compound; space group; system; method; remark; result
bare Cu(100) surface; -; ordered monolayer of the thiol C4H10S (R-SH → RS* + ½ H2, R = butyl), 5.26 molecules per nm², 2 per cell; BEEF-vdW on rev-vdW-DF2 geometries; "not checked against measurements; without the metal adatoms that real thiolates bind"; reaction energy per molecule (from the uncoated surface and the gas, negative if favourable) -1.17 eV
diamond-cubic Ge; Fd-3m; interstitial Zn, neutral, 1e20 defects/cm³; HSE06 (partly with r2SCAN force constants) + T-matrix and Boltzmann transport; "the same calculation in r2SCAN missed its lab check; from a small supercell, whose images affect the defect strongly"; "reduction of the lattice thermal conductivity at 300 K 39 %; added thermal resistivity at 300 K 9.6 m K/kW"
reaction AlH₂(NCO)⁺(g) → AlH(NCO)(g) + H⁺(g); -; -; ωB97M-V//ωB97X-D3(BJ); not checked against measurements; dissociation energy at 0 K 6.58 eV
aqueous cleavage of the Ge-S bond of Ge(OH)3-SGeH3 (a cluster model of sulfur-passivated germanium) by water; -; 3 further explicit waters, in pure water, associative path; ωB97M-V/SMD//B3LYP-D4; this method missed its lab check; "Gibbs energy of the reactant complex relative to the separated reactants (25 °C) 14.6 kJ/mol; Gibbs energy of the first transition state relative to the separated reactants (Ge-O forms and 2 H transfers, 25 °C) 72.3 kJ/mol; Gibbs energy of the intermediate relative to the separated reactants (adduct, 25 °C) 72.0 kJ/mol; Gibbs energy of the second transition state relative to the separated reactants (Ge-S breaks, 25 °C) 90.3 kJ/mol; Gibbs energy of the product complex relative to the separated reactants (25 °C) 31.3 kJ/mol"
hexagonal Ti₃SiC₂; P6₃/mmc, #194; vacancy-mediated W diffusion, on Si's site, paired with a vacancy of Si; DFT (r2SCAN); "this method missed its lab check; diffusion in real samples may be far faster"; activation energy of diffusion with equilibrium vacancies (against bulk Si) 3.31 eV
a stack of amorphous HfO2 between TiN(001) electrodes; -; interface 1; DFT (r2SCAN); "one small model of the interface; the same calculation in HSE06 failed its lab check"; electron barrier from the Fermi level to the oxide's CBM 1.04 eV
Lu4Ni13C4; Cmmm; r2SCAN structure, axes c < a < b; r2SCAN + SOC; -; "ballistic conductance per area (across the (001) plane) 0.256 ×10¹⁵ S/m²; ballistic conductance per area (across the (100) plane) 0.278 ×10¹⁵ S/m²; ballistic conductance per area (across the (010) plane) 0.280 ×10¹⁵ S/m²; ballistic conductance per area (across the (110) plane) 0.300 ×10¹⁵ S/m²; ballistic conductance per area (across the (101) plane) 0.263 ×10¹⁵ S/m²; ballistic conductance per area (across the (011) plane) 0.269 ×10¹⁵ S/m²"
the reaction CH* → C* + H* on Si-terminated Mo5Si3(110); -; -; harmonic transition-state theory on optB88-vdW//rev-vdW-DF2; the same calculation in rev-vdW-DF2 missed its lab check on barriers; "log10 of the forward rate constant in s⁻¹ (200 °C) -2.7; log10 of the forward rate constant in s⁻¹ (300 °C) 0.1; log10 of the forward rate constant in s⁻¹ (400 °C) 2.0; log10 of the backward rate constant in s⁻¹ (300 °C, per site at unit coverages) 5.1"
gas-phase reaction Rh(C5Me5)(CO)2 + H2 → RhH(CO)2 + C5Me5H; -; -; CCSD(T)//PBE0-D3(BJ); "not checked against measurements; the saddle lies below the separated products; oxidative addition wasn't searched"; activation enthalpy at 298 K (one step, from separated reactants) 170.6 kJ/mol
the reaction CH3N(C)CH2* → CH3N(C)CH* + H* on Ru(0001); -; -; rev-vdW-DF2; -; "C-H distance in the transition state (breaking bond) 1.55 Å; magnitude of the transition state's imaginary frequency (rigid slab) 837 cm-1; net Bader charge on the adsorbate in the transition state -0.63 e; zero-point correction to the forward barrier -0.17 eV"
baddeleyite-type HfO₂; -; H-Sc pair (Hᵢ–Sc_Hf), net spin 1 μB at charge +1 and 0 μB at charge 0; DD-r2SCAN; "the host also self-traps holes; such values missed their lab check"; vertical photoionization energy (hole release from charge +1) 2.21 eV
gas-phase reaction Mo(iPrCp)2H2 + NH3 → Mo(iPrCp)2H(NH2) + H2; -; -; CCSD(T)//PBE0-D3(BJ); not checked against measurements; reaction enthalpy at 298 K 67.1 kJ/mol
Al_ads on the Al/Au-terminated (101̄) surface of AuAl (P21/m); -; ideal cut, lowest-energy termination, cell with β = 92°; DFT (r2SCAN); "not checked against measurements; may depend on the cell's size; this ideal face wouldn't be stable in equilibrium"; effective formation energy (against the bulk, stoichiometric crystal at 300 °C) -0.27 eV
wurtzite AlN with Zn on 8.33% of the cation sites and Zr on 8.33% of the cation sites; -; (0001) film at +2% biaxial strain, one quasi-random Al40Zn4Zr4N48 cell; DFT (LDA); the same calculation in HSE06 missed its lab check; calculated band gap (counting any defect levels) 2.25 eV
rutile SnO₂; P4₂/mnm, #136; H-In pair (Hᵢ–In_Sn), charge 0, C1 symmetry, local vibrational mode: the 2nd highest of 3, a bend or wag of H across its bond to O; DFT (r2SCAN); -; "share of the mode's kinetic energy (on the defect's H) 0.95; share of the mode's kinetic energy (on an O 0.98 Å from the defect's H) 0.04; angle of the motion from the c axis (for the defect's H) 82 degrees"
tetragonal P42/nmc HfO₂ with Y substituting 6.25% of the cation sites and charge-compensating vacancies on 1.56% of the O sites; -; clamped to the polar phase's (111) plane at +1% biaxial strain, in its own lowest orientation, one quasi-random Hf30Y2O63 cell; DFT (PBEsol); "the same calculation in r2SCAN+rVV10 missed its lab check; the tetragonal cell is distorted, and is tetragonal only on average"; "mean static permittivity (at fixed strain) 51.1; static permittivity normal to the film (at fixed strain, with its fourfold axis at about 55° to the film's normal) 32.3; lowest principal static permittivity (at fixed strain) 20.2; middle principal static permittivity (at fixed strain) 39.3; highest principal static permittivity (at fixed strain) 93.6"
Ta(110) surface alloy with 25 at.% Cr in the outermost layer; -; -; DFT (PBEsol); the added element's arrangement is assumed; work function 4.66 eV
near-interface O vacancy in SiO₂/Si(001); -; 0.0 Å into the Si from interface 1, total charge 0, reaction: Si-Si + H2O → Si-OH + H-Si; RPBE; "one path at one site in one model; may include a change elsewhere in the stack; an end point may not be fully relaxed; not checked against measurements"; "forward barrier 2.06 eV; reverse barrier 2.08 eV; reaction energy (final less initial state) -0.02 eV"
amorphous Al2O3 with 7.2 OH per nm²; -; "reaction O-H* + Mo(NtBu)2(NMe2)2 → O-Mo(NtBu)2(NMe2)* + HNMe2 (Mo(NtBu)2(NMe2)2 = bis(tert-butylimido)bis(dimethylamido)molybdenum) at a full inhibitor layer of acetylacetone (enol) (bound by Hacac + OH* → C5H7O2* + H2O; 3.6 per nm²), less one molecule per cell,, 1.11 nm² cell"; optB88-vdW//r2SCAN+rVV10; "not checked against measurements; a lower path may exist; one patch of a glass that a learned potential made; the slab has a lower form"; "transition-state energy (relative to the separated reactants) 0.53 eV; shift of the transition-state energy by the inhibitor (inhibited less uninhibited surface, each at its best site) 1.81 eV"
HF-induced Si–H bond breaking in the SiGe model cluster Si(GeH₃)(OH)₂–H in water; -; 3 further explicit waters, etchant at 1 mol/L, associative path; PBE0-D3(BJ)/SMD//B3LYP-D4; this method missed its lab check; "Gibbs energy barrier at 25 °C (largest rise from the reactants or any minimum reached first) 60.9 kJ/mol; log10 of the Eyring rate per bond in s⁻¹ (25 °C, 1 mol/L of etchant) 2.1"
a-SiO₂ (4.1 OH/nm²); -; "MoO2Cl2 adsorbed on a full inhibitor layer of bis(dimethylamino)dimethylsilane (bound by SiMe2(NMe2)2 + H* → SiC4H12N* + C2H7N; 2.1 per nm²), 1.45 nm² cell"; transition-state theory on r2SCAN+rVV10; "not checked against measurements; one patch of a glass that a learned potential made; the slab has a lower form; with estimated vibrations"; "Arrhenius activation energy of molecular desorption (400 °C) 0.86 eV; log10 of the prefactor of molecular desorption in s⁻¹ (400 °C) 17.5; log10 of the rate constant of molecular desorption in s⁻¹ (250 °C) 9.2; log10 of the rate constant of molecular desorption in s⁻¹ (400 °C) 11.1; log10 of the rate constant of molecular desorption in s⁻¹ (550 °C) 12.3"
loss of hydrogen to the surface, cyclo[C(CH₂CH₃)CH₂CH₂CH₂CH]* → cyclo[C(CH₂CH₃)CH₂CH₂CHCH]* + H*, on Ru/Si-terminated CsCl-type RuSi(110); -; -; RPBE//rev-vdW-DF2; -; energy of the transition state relative to the gas-phase reactant 1.67 eV
the first transition state in the aqueous cleavage of the B-N bond of B(OH)2-NHSiH3 (a cluster model of SiBN) by water; -; "3 further explicit waters, in pure water, associative path; at this point: B-O forms"; B3LYP-D4/C-PCM; -; "B-N distance (bond to the leaving group) 1.481 Å; magnitude of the imaginary frequency 208 cm-1; B-O distance (forming bond) 1.939 Å; angle between the forming bond and the bond to the leaving group 102 degrees"
BaCeO₃ in its perovskite form; -; stress-free, space group Pnma, pseudocubic axes a ≤ b ≤ c; DFT (PBEsol); the same calculation in r2SCAN+rVV10 missed its lab check; "soft-mode frequency along a 89 cm-1; soft-mode frequency along b 105 cm-1; soft-mode frequency along c 105 cm-1; soft-mode share of the ionic permittivity along a 0.14; soft-mode share of the ionic permittivity along b 0.17; soft-mode share of the ionic permittivity along c 0.17"